Computed values

## adsorbate-free W(100), one impact of a neutral 15 eV He atom, incident along the normal, on a line that passes 0.35 Å from W 1.5 Å below the top and 1.87 Å from W 3.1 Å below the top, slab at 0 K, depths below the host's highest atom, negative above it
r2SCAN molecular dynamics results
remark: one trajectory, not a mean
instantaneous projectile kinetic energy (t = 0.5 fs): 14.89 eV
instantaneous projectile kinetic energy (t = 2.9 fs): 14.64 eV
instantaneous projectile kinetic energy (t = 5.4 fs): 14.02 eV
instantaneous projectile kinetic energy (t = 7.9 fs): 12.79 eV
instantaneous projectile kinetic energy (t = 10.6 fs): 11.11 eV
instantaneous projectile kinetic energy (t = 14.2 fs): 1.72 eV

## bare (100) face of Si with tilted dimers in p(2×2) periodicity, one impact of a neutral 5 eV F atom, incident along the normal, on a line that passes 1.79 Å from Si at the top and 0.84 Å from Si 1.4 Å below the top, slab at 0 K, at the moment of the greatest force on the projectile
r2SCAN molecular dynamics results
remark: the total energy wasn't well conserved; one trajectory, not a mean
kinetic energy E_kin of the bombarding particle: 5.50 eV